| compound | symmetry | case | observed | theory | result |
|---|---|---|---|---|---|
| CdSiN2 | Pmc21, no. 26 | - | - | r²SCAN | density ρ 5.90 g/cm³; energy relative to competing phases 105 meV/atom; energy of cohesion 4.47 eV atom⁻¹ |
| nickel oxide hydroxide | Cm, no. 8 | - | NiO(OH) (β): density 4.68 g/cm³ | r²SCAN+U | density ρ 4.64 g/cm³; energy relative to competing phases 41 meV/atom |
| lanthanum nickel titanium oxide La2NiTiO6 | P21/c, no. 14 | - | - | r²SCAN+U | density ρ 6.55 g/cm³; energy relative to competing phases -28 meV/atom |
| barium chromate | Pnma, no. 62 | - | density 4.498 g/cm³ (orthorhombic, 288 K) | r²SCAN | density ρ 4.55 g/cm³; energy relative to competing phases -177 meV/atom; energy of cohesion 5.40 eV atom⁻¹ |
| intermetallic LiPt7 | Fm-3m, no. 225 | - | - | r²SCAN | density ρ 19.25 g/cm³; energy relative to competing phases -37 meV/atom; energy of cohesion 5.44 eV atom⁻¹; D(EF) 1.09 per eV per atom |
| BaSr11Cu12Sc12Se36 | Imm2, no. 44 | - | - | r²SCAN | density ρ 5.30 g/cm³; energy relative to competing phases 1 meV/atom; energy of cohesion 4.58 eV atom⁻¹ |
| iron zirconium oxide FeZr7O16 | P1, no. 1 | - | - | r²SCAN | density ρ 5.86 g/cm³; energy relative to competing phases 67 meV/atom; energy of cohesion 7.13 eV atom⁻¹ |
| Sc8ZrN6 | C2/m | - | - | r²SCAN | density ρ 4.19 g/cm³; energy relative to competing phases 39 meV/atom; energy of cohesion 6.17 eV atom⁻¹; D(EF) 0.37 per eV per atom |
| β-copper tetraborate | - | - | - | r²SCAN+U+rVV10 | density ρ 4.10 g/cm³; energy relative to competing phases 6 meV/atom |
| PaNBr | R-3m, no. 166 | - | - | optB86b-vdW | density ρ 8.19 g/cm³; energy relative to competing phases -154 meV/atom |
| ThCr2Si2-type BaRu2As2 | I4/mmm, no. 139 | spin-unpolarized | - | r²SCAN+rVV10 | density ρ 7.69 g/cm³; energy of cohesion 5.16 eV atom⁻¹; D(EF) 0.329 per eV per atom |
| gallium chromium nitride Ga35CrN36 | Cm, no. 8 | - | - | r²SCAN | density ρ 6.07 g/cm³; energy relative to competing phases 24 meV/atom; energy of cohesion 4.46 eV atom⁻¹ |
| MnIn24Si23O72 | P312, no. 149 | - | - | r²SCAN | density ρ 4.76 g/cm³; energy relative to competing phases 80 meV/atom; energy of cohesion 5.45 eV atom⁻¹ |
| cesium sodium selenide CsNaSe | P4/nmm, no. 129 | - | - | r²SCAN | density ρ 3.86 g/cm³; energy relative to competing phases -46 meV/atom; energy of cohesion 2.75 eV atom⁻¹ |
| intermetallic MnFe6Ga6 | R-3m, no. 166 | - | - | r²SCAN | density ρ 7.55 g/cm³; energy relative to competing phases 211 meV/atom; energy of cohesion 3.65 eV atom⁻¹; D(EF) 0.36 per eV per atom |
| intermetallic Y3RhGa3 | C2/m, no. 12 | - | - | r²SCAN | density ρ 6.26 g/cm³; energy relative to competing phases 16 meV/atom; energy of cohesion 4.58 eV atom⁻¹; D(EF) 0.45 per eV per atom |